Calculated properties

Formula  Symmetry  Functional  E_form [eV/atom]
HgVO2(PO4)  P21/c  HSE06  -1.92